thermal ALD of TiSi on Si-terminated TiSi(210) (axes b < c < a) from TiI4, then SiH3CH3, doses: 10 Pa for 2 s then 100 Pa for 10 s, with 5 s purges; a mean-field microkinetic model on rev-vdW-DF2 (worse than guessing on published processes) (remark: this model missed its lab check; saturation is unsure, as dense layers rebuild the surface; no growth of TiSi, with solid C favoured; that may be false, as this functional puts deposition too far uphill); net number of Si atoms deposited per unit area per cycle at 100 °C: 0.00 atoms/nm²; net number of Ti atoms deposited per unit area per cycle at 100 °C: 0.00 atoms/nm²; net number of Si atoms deposited per unit area per cycle at 200 °C: 0.00 atoms/nm²; net number of Ti atoms deposited per unit area per cycle at 200 °C: 0.00 atoms/nm²; net number of Si atoms deposited per unit area per cycle at 300 °C: 0.00 atoms/nm²; net number of Ti atoms deposited per unit area per cycle at 300 °C: 0.00 atoms/nm²
thermal ALD of Ti5Si3 on Si/Ti-terminated Ti5Si3(0001) from Ti(N(CH3)2)2Cl2, then SiH2Cl2, doses: 10 Pa for 2 s then 100 Pa for 10 s, with 5 s purges; a mean-field microkinetic model on optB88-vdW//rev-vdW-DF2 (worse than guessing on published processes) (remark: this model missed its lab check; growth from the precursor alone may be false; the model has no sink for the precursor's carbon, so any that stays limits growth; some by-products' volatility is assumed; etching, with solid TiC favoured; that may be false, as this functional puts deposition too far uphill); net number of Si atoms deposited per unit area per cycle at 200 °C: -0.25 atoms/nm²; net number of Ti atoms deposited per unit area per cycle at 200 °C: -0.42 atoms/nm²